Calculated properties

| Formula | System | Theory | Remark | Result |
|---|---|---|---|---|
| aminated monoclinic HfO2(001), with 3.8 bridging NH2 and 3.8 bridging OH per nm² | reaction N-H* + Ru(tmm)(CO)3 → N-Ru(CO)3(tmm·H)* (Ru(tmm)(CO)3 = tricarbonyl(trimethylenemethane)ruthenium), 1.06 nm² cell, gas at 10 Pa | transition-state theory on HSE06-D3(BJ)//r2SCAN+rVV10 | r2SCAN+rVV10 missed its lab check on sticking probabilities; a lower, reacted state exists; the slab has a lower form; with estimated vibrations | log10[k(250 °C)/s⁻¹] for the adsorbed precursor state reacting -1.5 |
| bare Cu(111) | reaction Ru(EtCp)2 → Ru(EtCp)* + EtCp* (Ru(EtCp)2 = bis(ethylcyclopentadienyl)ruthenium) at a full inhibitor layer of butylphosphonic acid (bound by BuPO3H2 → PC4H10O3* + ½ H2; 5.4 per nm²), less one molecule per cell,, 1.48 nm² cell, gas at 10 Pa | transition-state theory on optB88-vdW//r2SCAN+rVV10 | not checked against measurements; a surface atom is drawn up, over an unknown barrier; from a constrained structure, not a true saddle; the inhibitors move aside, over an unknown barrier; the reference layer relaxed to a lower form; with estimated vibrations | log10[k(250 °C)/s⁻¹] for the adsorbed precursor state reacting -19.5 |
| bare (110) face of tungsten | reaction [C6H6N]* + MoCp2H2 → H* + [C6H6N]MoH(C5H5)2* (MoCp2H2 = bis(cyclopentadienyl)dihydridomolybdenum) at a full inhibitor layer of aniline (bound by aniline → C6H6N* + ½ H2; 2.7 per nm²), surface cell area 1.48 nm², p = 10 Pa | transition-state theory on optB88-vdW//r2SCAN+rVV10 | not checked against measurements; from a constrained structure, not a true saddle; the true top may be higher; with estimated vibrations | log10[k(250 °C)/s⁻¹] for the adsorbed precursor state reacting -2.6 |
| OH-terminated amorphous SiO2 (4.1 OH nm⁻²) | reaction O-[C3H9Si]* + Ta(NtBu)(NMe2)3 → O-Ta(NtBu)(NMe2)2* + [C3H9Si]NMe2 (Ta(NtBu)(NMe2)3 = (tert-butylimido)tris(dimethylamido)tantalum) at a full inhibitor layer of (dimethylamino)trimethylsilane (bound by SiMe3(NMe2) + H* → SiC3H9* + C2H7N; 2.8 per nm²), surface cell area 1.45 nm², p = 10 Pa | transition-state theory on optB88-vdW//r2SCAN+rVV10 | not checked against measurements; from a constrained structure, not a true saddle; one patch of a glass that a learned potential made; the slab has a lower form; with estimated vibrations | log10[k(250 °C)/s⁻¹] for the adsorbed precursor state reacting -13.4 |
| bare Ru(0001) | reaction [C4H9S]* + HfCl4 → Cl* + [C4H9S]HfCl3 at a full inhibitor layer of butanethiol (bound by BuSH → C4H9S* + ½ H2; 5.7 per nm²), less one molecule per cell,, 1.57 nm² cell, gas at 10 Pa | transition-state theory on rev-vdW-DF2//r2SCAN+rVV10 | not checked against measurements; from a constrained structure, not a true saddle; the top may be a constrained point on the way into the layer; with estimated vibrations | log10[k(250 °C)/s⁻¹] for the adsorbed precursor state reacting -0.7 |
| OH-terminated amorphous Al2O3 (7.2 OH nm⁻²) | reaction MoCl5 → MoCl4* + Cl* at a full inhibitor layer of pinacolborane (bound by HBpin + H* → BC6H12O2* + H2; 2.7 per nm²), less one molecule per cell,, surface cell area 1.11 nm², p = 10 Pa | transition-state theory on optB88-vdW//r2SCAN+rVV10 | not checked against measurements; from a constrained structure, not a true saddle; one patch of a glass that a learned potential made; the slab has a lower form; with estimated vibrations | log10[k(400 °C)/s⁻¹] for the adsorbed precursor state reacting 6.8 |